compound	system	theory	remark	smallest bonded Hf–O distance [Å]	distance from Hf to its farthest bonded O neighbor [Å]	Hf–F(ads) bond length [Å]
clean monoclinic HfO$_2$($\bar{1}$11) surface	surface Hf atom (bonded to 5 O, and to F of the adsorbate; 1.0 Å below the adsorbate-free surface's top heavy atom) beside the adsorbed product of the step MoF6 → MoF5* + F*, coverage 0.76 per nm²	r²SCAN+rVV10	the product may have lower forms	2.02	2.16	2.13